First-principles data

Calculations on orthorhombic hafnium zirconium silicide (HfZr7Si4) (space group Amm2, orthorhombic) with SCAN (remark: doubtful: it includes the strain energy of another functional's geometry) yield an energy of mixing ΔE_mix (reference states: Hf2Si and Zr2Si, both in space group I4/mcm) of 1.634 meV/atom.